When CH2 adsorbed on Ru(0001), with a quarter layer of O in hcp hollows (2×2) (coverage 0.99 per nm², intact) is calculated with RPBE (remark: not checked against measurements), the adsorption energy (negative if bound) is -3.76 eV.